DFT results

r2SCAN+rVV10 with HSE06 band edges run on ZnTe (P6₃mc, No. 186), point defect Ho(Zn), 2b site at fractional coordinates 1/3, 2/3, 0.38, optimal growth conditions for forming this defect finished: defect formation energy at mid-gap = 1.68 eV
r2SCAN with HSE06 band edges run on fluorite CeO₂, point defect Crᵢ, Δμ at the growth limit of lowest defect ΔHf (remark: further charges may be stable) finished: defect formation energy at mid-gap = 0.37 eV